Computed values

Compound & Space group & Theory & Heat of formation [eV atom⁻¹] \\
\hline
Mg2AgGaS4 & I-42m & r2SCAN meta-GGA & -1.16 \\
YTi3Al8 & R3m & r²SCAN+SOC & -0.40 \\